Computed values

According to a mean-field microkinetic model on rev-vdW-DF2 (worse than guessing on published processes), thermal ALD of ruthenium on Ru(10-11) with ruthenocene as the precursor and O2 as the co-reactant (doses: 10 Pa for 2 s then 100 Pa for 10 s, with 5 s purges) (remark: this model missed its lab check; the model has no sink for the precursor's carbon, so any that stays limits growth; no sign that the precursor is stable; saturation is unsure, as dense layers rebuild the surface; rests on which adsorbates are assumed to crowd each other; the precursor may go on decomposing, so the real window may end far lower; the film may be impure; the window has gaps) has an ALD window upper limit (scan range 50–400 °C) of 400 °C.